{"compound": "elemental selenium", "space_group": "#19", "method": "r2SCAN+rVV10", "electron density of states mass [m_e]": 4.3, "effective density of conduction states at 300 K [per cm³]": 2.3e+20, "distance to the next conduction band [eV]": 0.00, "hole mass [m_e]": 3.8, "hole density of states mass [m_e]": 5.8, "effective density of valence states at 300 K [per cm³]": 3.5e+20, "experimental value": "Se (trigonal, P3121): hole mass = 1.4 m_e (density-of-states)"}
{"compound": "bischofite (MgCl2·6H2O)", "method": "r2SCAN+rVV10", "electron density of states mass [m_e]": 0.46, "effective density of conduction states at 300 K [per cm³]": 7.8e+18, "distance to the next conduction band [eV]": 2.50, "hole mass [m_e]": 4.5, "hole density of states mass [m_e]": 6.9, "effective density of valence states at 300 K [per cm³]": 4.5e+20}
{"compound": "Fr2KGdCl6", "space_group": "#225", "method": "r2SCAN+rVV10", "electron density of states mass [m_e]": 24, "effective density of conduction states at 300 K [per cm³]": 2.9e+21, "distance to the next conduction band of its spin [eV]": 0.06, "distance to the conduction bottom of the other spin [eV]": 0.97, "hole mass [m_e]": 3.3, "hole density of states mass [m_e]": 11}
{"compound": "Ca7SnN6", "space_group": "Ibam", "method": "r2SCAN meta-GGA", "electron density of states mass [m_e]": 0.31, "effective density of conduction states at 300 K [per cm³]": 4.4e+18, "distance to the next conduction band [eV]": 1.33, "hole mass [m_e]": 3.5, "hole density of states mass [m_e]": 6.5, "effective density of valence states at 300 K [per cm³]": 4.2e+20}
{"compound": "NaPaNp2O8", "space_group": "#5", "method": "r2SCAN meta-GGA", "electron density of states mass [m_e]": 33, "effective density of conduction states at 300 K [per cm³]": 4.7e+21, "distance to the next conduction band of its spin [eV]": 0.18, "distance to the conduction bottom of the other spin [eV]": 0.02, "hole mass [m_e]": 12, "hole density of states mass [m_e]": 6.2}
{"compound": "Sr2Cu2ThSe5", "space_group": "#12", "method": "r2SCAN+rVV10", "electron density of states mass [m_e]": 0.58, "effective density of conduction states at 300 K [per cm³]": 1.1e+19, "distance to the next conduction band [eV]": 0.95, "hole mass [m_e]": 1.2, "hole density of states mass [m_e]": 1.7, "effective density of valence states at 300 K [per cm³]": 5.8e+19}
{"compound": "KLaSiO4", "space_group": "#62", "method": "r2SCAN meta-GGA", "electron density of states mass [m_e]": 6.5, "effective density of conduction states at 300 K [per cm³]": 4.2e+20, "distance to the next conduction band [eV]": 0.00, "hole mass [m_e]": 2.5, "hole density of states mass [m_e]": 4.2, "effective density of valence states at 300 K [per cm³]": 2.1e+20}
{"compound": "Ag2ScAlTe4", "space_group": "#82", "method": "r2SCAN+rVV10", "electron density of states mass [m_e]": 0.84, "effective density of conduction states at 300 K [per cm³]": 1.9e+19, "distance to the next conduction band [eV]": 0.38, "hole mass [m_e]": 3.1, "hole density of states mass [m_e]": 6.7, "effective density of valence states at 300 K [per cm³]": 4.3e+20}
{"compound": "Tm2Ge2O7", "space_group": "P41212", "method": "r2SCAN meta-GGA", "electron density of states mass [m_e]": 0.44, "effective density of conduction states at 300 K [per cm³]": 7.2e+18, "distance to the next conduction band [eV]": 1.12, "hole mass [m_e]": 13, "hole density of states mass [m_e]": 12, "effective density of valence states at 300 K [per cm³]": 1e+21}
{"compound": "Fe4(PO4)3", "space_group": "C2/c", "method": "r2SCAN+U", "electron density of states mass [m_e]": 17, "effective density of conduction states at 300 K [per cm³]": 1.7e+21, "distance to the next conduction band of its spin [eV]": 0.00, "hole density of states mass [m_e]": 22, "effective density of valence states at 300 K [per cm³]": 2.6e+21, "distance to the next valence band of its spin [eV]": 0.00}
{"compound": "CaPb3Br8", "space_group": "R-3m", "method": "r2SCAN+rVV10", "electron density of states mass [m_e]": 0.59, "effective density of conduction states at 300 K [per cm³]": 1.1e+19, "distance to the next conduction band [eV]": 0.09, "hole mass [m_e]": 2.1, "hole density of states mass [m_e]": 3.5, "effective density of valence states at 300 K [per cm³]": 1.6e+20}
{"compound": "Na14Mg2S9", "space_group": "P-3", "method": "r2SCAN meta-GGA", "electron density of states mass [m_e]": 0.33, "effective density of conduction states at 300 K [per cm³]": 4.7e+18, "distance to the next conduction band [eV]": 1.36, "hole mass [m_e]": 5.9, "hole density of states mass [m_e]": 7.5, "effective density of valence states at 300 K [per cm³]": 5.2e+20}
{"compound": "monoclinic yttrium(III) oxide", "space_group": "#12", "method": "r2SCAN meta-GGA", "electron density of states mass [m_e]": 1.3, "effective density of conduction states at 300 K [per cm³]": 3.6e+19, "distance to the next conduction band [eV]": 0.63, "hole mass [m_e]": 3.2, "hole density of states mass [m_e]": 3.8, "effective density of valence states at 300 K [per cm³]": 1.9e+20}
{"compound": "C2H9MnNO7P2", "space_group": "Cc", "method": "r2SCAN+U+rVV10", "electron density of states mass [m_e]": 0.70, "effective density of conduction states at 300 K [per cm³]": 1.5e+19, "distance to the next conduction band of its spin [eV]": 0.47, "hole density of states mass [m_e]": 15, "effective density of valence states at 300 K [per cm³]": 1.5e+21, "distance to the next valence band of its spin [eV]": 0.00}
{"compound": "monoclinic trilithium hexafluorogallate", "method": "r2SCAN meta-GGA", "electron density of states mass [m_e]": 0.73, "effective density of conduction states at 300 K [per cm³]": 1.6e+19, "distance to the next conduction band [eV]": 0.95, "hole mass [m_e]": 42, "hole density of states mass [m_e]": 18, "effective density of valence states at 300 K [per cm³]": 1.8e+21}
{"compound": "FrMn(SeO4)2", "space_group": "#12", "method": "r2SCAN+U", "electron density of states mass [m_e]": 7.9, "effective density of conduction states at 300 K [per cm³]": 5.6e+20, "distance to the next conduction band of its spin [eV]": 2.31, "hole mass [m_e]": 11, "hole density of states mass [m_e]": 13, "effective density of valence states at 300 K [per cm³]": 1.1e+21}
{"compound": "Zn4V2O9", "space_group": "#165", "method": "r2SCAN meta-GGA", "electron density of states mass [m_e]": 1.6, "effective density of conduction states at 300 K [per cm³]": 5.1e+19, "distance to the next conduction band [eV]": 0.00, "hole mass [m_e]": 1.8, "hole density of states mass [m_e]": 4.2, "effective density of valence states at 300 K [per cm³]": 2.2e+20}
{"compound": "LiAgMoCl6", "space_group": "#163", "method": "r2SCAN+U", "electron density of states mass [m_e]": 1.8, "effective density of conduction states at 300 K [per cm³]": 6e+19, "distance to the next conduction band of its spin [eV]": 0.00, "distance to the conduction bottom of the other spin [eV]": 1.34, "hole mass [m_e]": 2.1, "hole density of states mass [m_e]": 3.0}
{"compound": "SrFe2(SeO3)4", "space_group": "#10", "method": "r2SCAN+U", "electron density of states mass [m_e]": 12, "effective density of conduction states at 300 K [per cm³]": 1e+21, "distance to the next conduction band of its spin [eV]": 0.06, "hole mass [m_e]": 8.6, "hole density of states mass [m_e]": 6.3, "effective density of valence states at 300 K [per cm³]": 3.9e+20}
{"compound": "KUSbO6", "space_group": "#46", "method": "r2SCAN meta-GGA", "electron density of states mass [m_e]": 23, "effective density of conduction states at 300 K [per cm³]": 2.7e+21, "distance to the next conduction band [eV]": 0.00, "hole mass [m_e]": 2.5, "hole density of states mass [m_e]": 5.0, "effective density of valence states at 300 K [per cm³]": 2.8e+20}
{"compound": "BaPdO3", "space_group": "#12", "method": "r2SCAN meta-GGA", "electron density of states mass [m_e]": 6.2, "effective density of conduction states at 300 K [per cm³]": 3.9e+20, "distance to the next conduction band [eV]": 0.01, "hole mass [m_e]": 4.2, "hole density of states mass [m_e]": 4.3, "effective density of valence states at 300 K [per cm³]": 2.3e+20}
{"compound": "C7H9FO2", "space_group": "#15", "method": "r2SCAN+rVV10", "electron density of states mass [m_e]": 4.5, "effective density of conduction states at 300 K [per cm³]": 2.4e+20, "distance to the next conduction band [eV]": 0.00, "hole mass [m_e]": 3.6, "hole density of states mass [m_e]": 7.0, "effective density of valence states at 300 K [per cm³]": 4.6e+20}
{"compound": "Ba2BiFeO6", "space_group": "#225", "method": "r2SCAN+U", "electron density of states mass [m_e]": 0.24, "effective density of conduction states at 300 K [per cm³]": 3e+18, "distance to the next conduction band of its spin [eV]": 1.40, "hole mass [m_e]": 0.69, "hole density of states mass [m_e]": 1.8, "effective density of valence states at 300 K [per cm³]": 5.9e+19}
{"compound": "CsRbPbCl4", "space_group": "I4mm", "method": "r2SCAN+rVV10", "electron density of states mass [m_e]": 0.99, "effective density of conduction states at 300 K [per cm³]": 2.5e+19, "distance to the next conduction band [eV]": 0.00, "hole mass [m_e]": 0.39, "hole density of states mass [m_e]": 1.2, "effective density of valence states at 300 K [per cm³]": 3.1e+19}
{"compound": "BaIn(BO3)F2", "space_group": "#176", "method": "r2SCAN meta-GGA", "electron density of states mass [m_e]": 0.52, "effective density of conduction states at 300 K [per cm³]": 9.3e+18, "distance to the next conduction band [eV]": 0.86, "hole mass [m_e]": 5.7, "hole density of states mass [m_e]": 18, "effective density of valence states at 300 K [per cm³]": 1.9e+21}
{"compound": "MnGeTeO6", "space_group": "#163", "method": "r2SCAN+U", "electron density of states mass [m_e]": 0.38, "effective density of conduction states at 300 K [per cm³]": 5.8e+18, "distance to the next conduction band of its spin [eV]": 1.08, "hole mass [m_e]": 19, "hole density of states mass [m_e]": 27, "effective density of valence states at 300 K [per cm³]": 3.5e+21}
{"compound": "NdCoB5O10", "space_group": "#14", "method": "r2SCAN+U", "electron density of states mass [m_e]": 25, "effective density of conduction states at 300 K [per cm³]": 3.2e+21, "distance to the next conduction band of its spin [eV]": 0.00, "distance to the conduction bottom of the other spin [eV]": 1.92, "hole mass [m_e]": 30, "hole density of states mass [m_e]": 11}
{"compound": "Ba3Ga2TiO8", "space_group": "#164", "method": "r2SCAN meta-GGA", "electron density of states mass [m_e]": 10, "effective density of conduction states at 300 K [per cm³]": 8.2e+20, "distance to the next conduction band [eV]": 0.00, "hole mass [m_e]": 4.4, "hole density of states mass [m_e]": 5.9, "effective density of valence states at 300 K [per cm³]": 3.6e+20}
{"compound": "NaIn2I3", "space_group": "#71", "method": "r2SCAN+rVV10", "electron density of states mass [m_e]": 0.65, "effective density of conduction states at 300 K [per cm³]": 1.3e+19, "distance to the next conduction band [eV]": 0.77, "hole mass [m_e]": 0.47, "hole density of states mass [m_e]": 0.83, "effective density of valence states at 300 K [per cm³]": 1.9e+19}
{"compound": "RbCu(CO3)2", "space_group": "#148", "method": "r2SCAN meta-GGA", "electron density of states mass [m_e]": 18, "effective density of conduction states at 300 K [per cm³]": 2e+21, "distance to the next conduction band of its spin [eV]": 0.00, "distance to the conduction bottom of the other spin [eV]": 4.16, "hole mass [m_e]": 3.9, "hole density of states mass [m_e]": 9.3}
{"compound": "La2Br5Cl", "space_group": "#6", "method": "r2SCAN+rVV10", "electron density of states mass [m_e]": 25, "effective density of conduction states at 300 K [per cm³]": 3.1e+21, "distance to the next conduction band [eV]": 0.00, "hole mass [m_e]": 2.1, "hole density of states mass [m_e]": 3.2, "effective density of valence states at 300 K [per cm³]": 1.4e+20}
{"compound": "Ca2Bi2O5", "space_group": "#14", "method": "r2SCAN meta-GGA", "electron density of states mass [m_e]": 1.8, "effective density of conduction states at 300 K [per cm³]": 6.2e+19, "distance to the next conduction band [eV]": 1.00, "hole mass [m_e]": 1.0, "hole density of states mass [m_e]": 1.1, "effective density of valence states at 300 K [per cm³]": 2.7e+19}